Crystal	Symmetry	System	Functional	Result
ScCoGa5	P4/mmm	-	r2SCAN meta-GGA	density 6.816 g/cm^3; average nearest-neighbor distance ⟨dNN⟩ 2.545 Å; cell length a 4.099 Å; unit-cell edge length c 6.560 Å; average distance from the Sc site to its 14 nearest neighbors 2.931 Å
Cr3GaSe8Ti	R3m	spins parallel	HSE06 hybrid DFT	largest atomic spin magnetic moment 3.085 μ_B